First-principles data

Q: What does r2SCAN meta-GGA give for cubic Ba2MgSeO6 [Fm-3m] (at 300 kelvin)?
A: The lattice contribution to the thermal conductivity is 9.0 W m-1 K-1, the lattice contribution to thermal conductivity in the isotopically pure limit is 9.1 W m-1 K-1, the polycrystalline lattice thermal conductivity (100 nm grain size) is 5.2 W m-1 K-1, the lattice thermal diffusivity αL is 3.4 mm²/s, the isochoric volumetric heat capacity is 2.62 MJ/(m³ K) and the heat-capacity-weighted anharmonic linewidth (% of frequency) is 2.2.

Task: estimate the r2SCAN+U result for BiFe2ScO6 [R3] (at 300 K).
Answer: lattice contribution to the thermal conductivity 4.1 W m-1 K-1, lattice contribution to thermal conductivity in the isotopically pure limit 4.1 W m-1 K-1, polycrystalline lattice thermal conductivity (100 nm grain size) 2.6 W m-1 K-1, lattice thermal diffusivity αL 1.4 mm²/s, isochoric volumetric heat capacity 2.86 MJ/(m³ K) and heat-capacity-weighted anharmonic linewidth (% of frequency) 3.3